First-principles data

crystal; space group; case; lab value; functional; remark; conduction band minimum below the vacuum level [eV]
monoclinic PdGeSe4; No. 10; atomically thin sheet, 2-layer-thick film; -; vdW-DF-cx; -; 5.5
orthorhombic PdRb2SSe(1 0 0) surface; No. 44; 3.7 Å slab; -; HSE06; -; 2.7
trigonal ordered In0.5Al0.5Sb0.5As0.5(11-20) surface; No. 156; 17.3 Å slab; -; HISS; -; 4.0
In2TeSe; Cm; sheet, 1 layer; -; LDA; doubtful; 3.9
rhombohedral B5SbAs4(11-20) surface; No. 160; 6.9 Å slab; -; TASK; -; 4.3
tetragonal ordered Mg0.8Zn0.2Se(1 0 0) surface; No. 119; 6.2 Å slab; -; HSE06; -; 3.2
YAl3O6 (yttrium aluminum oxide); -; film, in (100) orientation,, around 10 Å in thickness, indices relative to the ordered structure's axes, outermost Al exchanged for In; -; PBEsol; doubtful: the cells may differ in a second way, such as a distortion that only some of them made, so their differences needn't come from the stated change; 3.3
fluorite-type RaF2(1 1 0) surface; -; 9.0 Å slab; -; r2SCAN+D4+SOC; -; 0.6
tetragonal CuAsO4(1 0 0) surface; No. 109; 9.5 Å slab; -; PBEsol; -; 7.4
monoclinic TlAu3O6 (thallium gold oxide); No. 12; atomically thin sheet, 2-layer-thick film; -; MS-B86bl; -; 4.7
monoclinic Na5InS4 (sodium indium sulfide); No. 11; (1 0 0) surface plane, 13.4 Å slab; -; EV93; -; 1.8
orthorhombic Al3GaBAs5(1 0 0) surface; No. 44; 7.7 Å slab; -; r2SCAN; -; 4.4
orthorhombic Sr3AsBi(1 0 0) surface; No. 59; 9.6 Å slab; -; WC; -; 3.5
orthorhombic MgSn2Sb2 (magnesium tin antimonide); No. 36; (0 1 0) surface plane, 8.6 Å slab; -; r2SCAN; -; 4.3
orthorhombic MgHg2S3 (magnesium mercury sulfide); No. 44; (0 1 0) surface plane, 6.1 Å slab; -; revTPSS; -; 4.2
CaO; P63/mmc; (0001) surface, 9.5 Å film; CaO (Fm-3m): electron affinity 0.8 eV (approximate); r2SCAN; -; 1.0
orthorhombic ZrSSe; No. 31; atomically thin sheet, 3-layer-thick film; -; r2SCAN+D3(BJ)-ATM; doubtful; 5.2
CsBi2F7 (cesium bismuth fluoride); -; film, in (100) orientation,, around 7 Å in thickness, indices relative to the ordered structure's axes, outermost F exchanged for Cl; -; HSEsol; -; 3.5
In3GaAsSb3; R3m; (11-20) surface, 6.7 Å film; -; r2SCAN; -; 4.5
monoclinic ordered Sc0.2In0.8N(0 1 0) surface; No. 8; 3.5 Å slab; -; r2SCAN+D3(BJ)-ATM; -; 3.5
MgBeSn2As4; I-4; (100) surface, 5.8 Å film; -; PBEsol; -; 4.3
RhAl3S6; R-3; (11-20) surface, 9.0 Å film; -; r2SCAN+D3(BJ)-ATM; -; 5.8
rhombohedral ordered Hg0.2Zn0.8S0.4Te0.6(11-20) surface; No. 160; 6.2 Å slab; -; LDA; -; 3.7
monoclinic Pb2HgS3 (lead mercury sulfide); No. 12; (0 1 0) surface plane, 14.8 Å slab; -; mTASK; -; 3.5
monoclinic FeBi2SnO6 (iron bismuth tin oxide); No. 14; (0 1 0) surface plane, 9.0 Å slab; -; PBEsol+U; -; 3.6
orthorhombic Sr2HfTe4 (strontium hafnium telluride); No. 55; (0 1 0) surface plane, 13.1 Å slab; -; HSE12s; -; 3.5
rhombohedral ordered AlP0.4As0.2Sb0.4(11-20) surface; No. 160; 8.2 Å slab; -; HSE06; -; 4.0
rhombohedral ordered Cd0.5Zn0.5S0.75Se0.25(11-20) surface; No. 160; 8.0 Å slab; -; LDA; -; 4.1
UO2Cl; -; atomically thin sheet; -; PBEsol; -; 5.7
monoclinic ordered Ga0.4Al0.6N(0 0 1) surface; No. 12; 9.2 Å slab; -; HSEsol; -; 2.6
orthorhombic ordered Ga0.5In0.5As(1 1 0) surface; No. 26; 3.6 Å slab; -; sX-LDA; -; 3.7
orthorhombic Ca4AgCuN2 (calcium silver copper nitride); No. 38; (0 1 0) surface plane, 3.5 Å slab; -; PBEsol; -; 2.2